Simulation summary

Crystal, System, Functional, Remark, Segregation energy from its most stable site in bulk Ru (negative if bound) [eV]
"C on an interstitial site of the asymmetric 53° grain boundary (12,-10,-2,3)/(-4,-6,10,13) of hcp Ru", "rank 37 among 123 sites, lowest MLIP energy first, solute density 0.77 nm⁻²", DFT-r2SCAN, not checked against measurements, -0.74